{"formula": "RbCd4As3", "sg": "R-3m", "case": "C substituting for As (4-fold site), 8.33% C", "xc": "PBEsol", "lattice constant a [Å]": 4.388, "lattice constant c [Å]": 37.20, "mean distance from the doped site to its 4 nearest neighbours [Å]": 2.222, "change in volume per atom [%]": -2.250}